Computed values

compound & space group & system & measured & functional & result \\
\hline
Pb$_{2}$TiSiO$_{6}$ & P4/mmm & - & - & DFT (PBE) & lattice constant a 5.395 Å; lattice constant c 3.945 Å; density 8.480 g/cm³; mean distance to the nearest neighbour 2.037 Å; shortest distance from Pb to its first shell of neighbours 2.697 Å; longest distance from Pb to its first shell of neighbours 2.746 Å \\
wurtzite boron nitride & - & -1.6% (11$\bar{2}$0) biaxial strain & unstrained BN (wurtzite (B4), P63mc): a = 2.55, c = 4.215 Å (X-ray powder diffraction); unstrained BN (wurtzite, P63mc): density 3.48 g/cm³ (300 K) & DFT (PBEsol) & lattice constant a 2.514 Å; lattice constant c 4.138 Å; density 3.602 g/cm³; mean distance to the nearest neighbour 1.539 Å; shortest distance from N to its first shell of neighbours 1.539 Å; longest distance from N to its first shell of neighbours 1.553 Å \\